DFT results

Calculations on a free-standing (110) film of 8 cation layers cut from polar orthorhombic (Pca21) Hf0.5Zr0.5O2 (polar axis c, Hf and Zr in alternate planes, with 3 NH3 taken up on each face per 37 Å² cell) with r2SCAN on r2SCAN+rVV10 geometries (remark: not checked against measurements; some molecules are loosely bound and turn easily; sensitive to the arrangement of H) yield an absolute electrostatic potential energy difference between the vacuum regions on either side of the slab of 0.01 eV. With LDA on r2SCAN+rVV10 geometries, we obtain for an isolated slab with 6 metal-atom layers built from bulk ferroelectric Pca21 HfO2 in the (100) orientation (top and bottom surfaces each with 2 NH replacing oxygen per 25 Å² cell, polar direction c) (remark: not checked against measurements; sensitive to the arrangement of H) an absolute electrostatic potential energy difference between the vacuum regions on either side of the slab of 0.00 eV. Calculations on an isolated slab with 8 metal-atom layers built from bulk ferroelectric Pca21 ZrO2 in the (100) orientation (bulk P along [001], H2O surface density of 2 per 26 Å² on each of the two faces) with r2SCAN+rVV10 (remark: not checked against measurements; sensitive to the arrangement of H) yield an absolute electrostatic potential energy difference between the vacuum regions on either side of the slab of 0.00 eV and an IE shift vs. bare film (from bulk E_v, avg. of both faces) of -1.49 eV. With PBEsol on r2SCAN+rVV10 geometries, we obtain for a free-standing (001) film of 6 cation layers cut from θ (C2/m) Al2O3 (indexed on a 11.8 × 2.9 × 5.6 Å cell, 2×1 cell, with 3 HF taken up on each face per 34 Å² cell) (remark: not checked against measurements; some molecules are loosely bound and turn easily; sensitive to the arrangement of H) an absolute electrostatic potential energy difference between the vacuum regions on either side of the slab of 0.01 eV. Calculations on a free-standing brookite TiO2(100) slab with 6 cation layers (H2O adsorbed on both surfaces at 4 per 28 Å² each, indexed to lattice parameters 9.2, 5.4 and 5.1 Å) with r2SCAN on r2SCAN+rVV10 geometries (remark: not checked against measurements; some molecules are loosely bound and turn easily; sensitive to the arrangement of H) yield an absolute electrostatic potential energy difference between the vacuum regions on either side of the slab of 0.01 eV.